Calculated properties

Calculations on CsBrCl2 in P63/mmc (+2% biaxial strain in the (0001) plane) with vdW-DF yield an average volume per atom of 52 A^3/atom. Calculations on tetragonal Mn2Cu9Sb in P4/mmm with SevenNet-0 (machine-learned potential) yield a frequency of the lowest Γ-point optical mode (negative values denote imaginary frequencies) of 55.11 1/cm. With MACE-MPA-0 (machine-learned potential), we obtain for orthorhombic Ta5TiGa2C2 in Amm2 an average volume per atom of 14 A^3/atom. With r²SCAN+D3(BJ)-ATM+SOC, we obtain for tetragonal WAl4 in I4/m an average volume per atom of 15 A^3/atom. With HSE06+D3(BJ), we obtain for trigonal HfSnPtTe6 in P3m1 (remark: doubtful: it includes the strain energy of another functional's geometry) a formation energy of -0.5 eV atom⁻¹. With PBEsol, we obtain for orthorhombic Cs2Na2HfS4 in C222 an orientationally averaged effective hole mass (harmonic average) of 1.701 m_0. With TPSS, we obtain for Li2BaNb2O7 in I4/mmm a calculated direct band gap of 1.925 eV. With BEEF-vdW, we obtain for trigonal Sc4Sb2BiP in P-3m1 a near-Fermi-level density of states (DOS, window half-width ≈ 0.2 eV) of 0.258 states/eV per atom.